Calculated properties

Ca₈Ti₇GeO₂₄ (space group I4/m, no. 87), (121) slab by DFT (r2SCAN) -> E_surf 1.25 J/m²